Calculated properties

We ran optB88-vdW//r2SCAN+rVV10 on the reaction O-H* + SiMe(NMe2)3 → O-SiMe(NMe2)2* + HNMe2 (SiMe(NMe2)3 = tris(dimethylamino)(methyl)silane) on amorphous Al2O3 with 7.2 OH per nm² (1.11 nm² cell) (remark: r2SCAN+rVV10 missed its lab check on barriers; a higher saddle may lie on the way; one patch of a glass that a learned potential made; the slab has a lower form) and found that its energy barrier with respect to the adsorbed state is 0.74 eV and its transition-state level, with the zero of energy at the separated reactants is -0.56 eV.
When the elementary step Ta(CH<sub>3</sub>)F<sub>4</sub>(ads) + H(ads) → TaF<sub>4</sub>(ads) + CH<sub>4</sub>(ads) on the Al-terminated (110) surface of Al<sub>3</sub>Ta is calculated with r2SCAN+rVV10//rev-vdW-DF2 (remark: the same calculation in rev-vdW-DF2 missed its lab check; a lower minimum lies just before the saddle), the barrier height from the separately adsorbed reactants is 0.48 eV.
When Al/Sc-terminated Al<sub>3</sub>Sc(111) with adsorbed AlCl is calculated with detailed balance with unit sticking on rev-vdW-DF2 (remark: this method missed its lab check on binding energies), the log10 of the rate constant for desorption in s⁻¹ at 200 °C is -4.9, the log10 of the rate constant for desorption in s⁻¹ at 300 °C is -1.3 and the log10 of the rate constant for desorption in s⁻¹ at 400 °C is 1.2.
When the etch step (*O)SiF3 + SF4(g) → *OSF3 + SiF4(g) (SF4 breaking the last Si-O back bond; once the site has reacted with 2 HF) on amorphous SiO<sub>2</sub> slab terminated with OH at an areal density of 4.1 nm⁻² (at the Si that starts bonded to F at 1.56, F at 1.57, F at 1.57 and O at 1.60 Å, whose 1.60 Å bond breaks, 1.45 nm² cell) is calculated with transition-state theory on RPBE//r2SCAN+rVV10 (remark: r2SCAN+rVV10 missed its lab check on barriers; one patch of a glass that a learned potential made; one site of one small amorphous model; the products lie above the transition state; the surface is metastable, as it has a lower form), the log10 of the reaction rate per free site in s⁻¹ from the gas phase at 1 Torr and 25 °C is -19.2, the log10 of the reaction rate per free site in s⁻¹ from the gas phase at 1 Torr and 250 °C is -10.9 and the log10 of the reaction rate per free site in s⁻¹ from the gas phase at 1 Torr and 600 °C is -6.3.
We ran ωB97M-V/SMD//B3LYP-D4 on the aqueous oxidation of the In-Sb bond of InCl2(H2O)-SbH2 (a cluster model of InSb) by H2O2 (3 further explicit waters, etchant at 1 mol/L, multistep oxidation) (remark: this method missed its lab check; B3LYP-D4 and ωB97M-V disagree, so the saddle may be misplaced; probably too high, as this functional overestimates saddles with a long O-O bond; the metal has fewer neighbors than in many solids, so may react far more easily than its film; the metal may hold too few waters; ωB97M-V's barriers on metals are below measured ones) and found that its ΔG‡ component at 25 °C from the electronic energy in vacuum is 9.4 kJ/mol, its implicit-solvent correction to the activation free energy at 25 °C is 60.7 kJ/mol, its zero-point energy contribution to the Gibbs free energy of activation at 25 °C is -1.0 kJ/mol, its thermal enthalpy term in the activation free energy at 25 °C is 0.1 kJ/mol and its entropic component of the activation free energy (−TΔS, 25 °C) is 53.3 kJ/mol.
We ran DFT (LDA) on o-HfO<sub>2</sub> (Pca2₁, polar) ((111) film at -3% biaxial strain, lowest unconstrained path found for polarization reversal in 32 formula units) (remark: not checked against measurements; the path passes a structure below both polar states) and found that its transition-state energy for polarization switching, relative to the initial polar state is 20.7 meV per formula unit.
When gaseous CoHCl2 (name: dichlorohydridocobalt) is calculated with CCSD(T)//ωB97X-D3(BJ) (remark: not checked against measurements; not a one-electron transition, so may not be a spectrum's first strong band), the vertical detachment energy (VDE) of the anion is 4.39 eV.
When an In atom (bonded to 6 O at 2.11 to 2.25 Å) (the lower in coupling of 2 such) in amorphous In2O3 (defect-free, quenched sample 4) is calculated with r2SCAN with semicore states (remark: such values missed their lab check, which had only other elements; a learned potential made the glass), the ¹¹⁵In NQCC (C_Q) is 124 MHz.
We ran r2SCAN+rVV10 with HSE06 band edges on substitutional hydrogen on the selenium site in orthorhombic Sb<sub>2</sub>Se<sub>3</sub> (on the 4c site with 3 Sb neighbours at a mean 2.87 Å) (remark: such peaks were too low in GaN; this method missed its lab check on levels) and found that its E<sub>em</sub> (radiative h⁺ capture, initial charge -1) is 0.39 eV.
We ran ωB97M(2)//PBE0-D3(BJ) on the gas-phase reaction HfF4(NHMe2) → HfF4 + HNMe2 (remark: not checked against measurements) and found that its BDE at 298 K is 119.9 kJ/mol.
When a vacancy–nitrogen defect pair (v<sub>O</sub>–N<sub>O</sub>) in ZnGaInO<sub>4</sub> (P2/m) (with its cations ordered, in its lowest form at each charge) is calculated with DFT-HSE06 (remark: the pair may not be bound; its two charges lie on unlike sites or axes; not checked against measurements), the E(2+/1+) - E<sub>VBM</sub> is 1.09 eV, the rate of change with pressure of E<sub>T</sub> − E<sub>V</sub> for the (+2/+1) level is -44 meV/GPa and the pressure dependence of the (+2/+1) level depth below E<sub>C</sub>, d(E<sub>C</sub> − E<sub>T</sub>)/dP is 67 meV/GPa.
We ran RPBE//r2SCAN+rVV10 on dicarbonyl(cyclopentadienyl)(ethyl)ruthenium adsorbed on clean (110) facet of W (1.13 nm² cell) (remark: not checked against measurements) and found that its molecular E<sub>ads</sub>, negative for exothermic adsorption is -1.34 eV.